Within the study of a defect (r2SCAN+rVV10, against HSE06's band edges), Ir on P's site in AgP15 in P-1 is found to have an E_form (mid-gap Fermi level, growth conditions favoring the defect) of 3.76 eV.

Within the study of a defect (r2SCAN, against HSE06's band edges), Ni on the Y site (Ni_Y) in Y3BiO6 in R-3 is found to have an E_form (mid-gap Fermi level, growth conditions favoring the defect) of 0.27 eV.

Within the study of a defect (r2SCAN+rVV10, against HSE06's band edges), B on the C site (B_C) in C18F16 in P-1 is found to have an E_form (mid-gap Fermi level, growth conditions favoring the defect) of 1.25 eV.

Within the study of a defect (r2SCAN, against HSE06's band edges), an Al interstitial (Al_i) in In4GeSe4 in Pa-3 is found to have an E_form (mid-gap Fermi level, growth conditions favoring the defect) of 0.74 eV and a formation energy of the interstitial with the Fermi level at midgap, referenced to the pure element of 0.08 eV.